DFT results

In₄C₂SSe (I-4, tetragonal) was studied in SOGGA, where its ΔHf equals 0.2 eV per atom.

C₂HgN₂Se₂ (P2₁/c, monoclinic) (-2% axial strain in the [010] direction) was studied in HSE06+D3, where its volume per atom equals 22 Å³/atom.